Calculated properties

[HSE06] RbHgTlCl6 [P312], neutral Li_i defect, 27-atom supercell: calculated widest band gap in the vicinity of the Fermi level = 2.632 eV, calculated HOMO-LUMO energy gap ΔE_HL = 0.000 eV, maximum site-projected spin moment = 0.113 μ_B
[HSE06] trirutile MgBi2O6, Zn_Mg defect, site fraction 1/4: calculated widest band gap in the vicinity of the Fermi level = 1.109 eV, calculated HOMO-LUMO energy gap ΔE_HL = 1.109 eV; vs observed: undoped MgBi2O6 (P42/mnm): optical gap 1.8 eV (diffuse reflectance)
[LDA] 1T-hafnium diselenide [P-3m1]: calculated widest band gap in the vicinity of the Fermi level = 0.427 eV, calculated HOMO-LUMO energy gap ΔE_HL = 0.427 eV; vs observed: band gap 1.1 eV
[PBEsol] MgPb2SnSe4 [P-1], neutral Pb vacancy, 32-atom cell (remark: doubtful): calculated widest band gap in the vicinity of the Fermi level = 0.482 eV
[mBJ] magnesium metasilicate perovskite, Bi_Mg defect, site fraction 1/8: calculated widest band gap in the vicinity of the Fermi level = 4.296 eV, calculated HOMO-LUMO energy gap ΔE_HL = 0.795 eV; vs observed: undoped MgSiO3 (enstatite, Pbca): band gap 8.8 eV (300 K, normal-incidence specular reflectance)
[HSE06] Al7P3As3Sb [Imm2]: calculated widest band gap in the vicinity of the Fermi level = 1.477 eV, calculated HOMO-LUMO energy gap ΔE_HL = 1.477 eV
[MS0] orthorhombic mercury oxide: calculated widest band gap in the vicinity of the Fermi level = 1.603 eV, calculated HOMO-LUMO energy gap ΔE_HL = 1.603 eV; vs observed: band gap 2.2 eV
[vdW-DF-C09] ordered Cd0.625Hg0.375Se0.75Te0.25 [P1], neutral Va_Se defect (site 1 of 6), 32-atom supercell: calculated widest band gap in the vicinity of the Fermi level = 0.721 eV, calculated HOMO-LUMO energy gap ΔE_HL = 0.721 eV
[DSH] KGdPdO3 [C2/m]: calculated widest band gap in the vicinity of the Fermi level = 3.724 eV, calculated HOMO-LUMO energy gap ΔE_HL = 3.724 eV, maximum site-projected spin moment = 6.981 μ_B
[DD-RSH-CAM] Cs2As3 [Fmmm], Pb_As defect (site 2 of 2), site fraction 1/18: calculated widest band gap in the vicinity of the Fermi level = 0.905 eV, calculated HOMO-LUMO energy gap ΔE_HL = 0.905 eV, total magnetization of the cell = 1 μ_B, maximum site-projected spin moment = 0.158 μ_B
[HSE06] P4N6O [Pnnm], As_N defect (3-fold site), site fraction 1/24: calculated widest band gap in the vicinity of the Fermi level = 5.085 eV, calculated HOMO-LUMO energy gap ΔE_HL = 5.085 eV
[r2SCAN] ordered Rb0.5K1.5AuP [Pm], neutral Au_i defect, 32-atom supercell: calculated widest band gap in the vicinity of the Fermi level = 1.179 eV, calculated HOMO-LUMO energy gap ΔE_HL = 0.000 eV
[HSE06] Sr2Zn2As3 [C2/m], Ag_Zn defect (site 1 of 2), site fraction 1/12: calculated widest band gap in the vicinity of the Fermi level = 0.597 eV, calculated HOMO-LUMO energy gap ΔE_HL = 0.000 eV
[HSE06] Sr3Sc4O9 [R3]: calculated widest band gap in the vicinity of the Fermi level = 5.085 eV, calculated HOMO-LUMO energy gap ΔE_HL = 5.085 eV
[HISS+SOC] SbSeCl, I substituting for Cl in a sheet, 1 in 12: calculated widest band gap in the vicinity of the Fermi level = 1.945 eV, calculated HOMO-LUMO energy gap ΔE_HL = 1.945 eV
[HSE06+D3(BJ)] PdSnSe4 [C2/m], neutral Se vacancy (next to 1 Pd and 2 Sn), 36-atom cell: calculated widest band gap in the vicinity of the Fermi level = 0.478 eV, calculated HOMO-LUMO energy gap ΔE_HL = 0.478 eV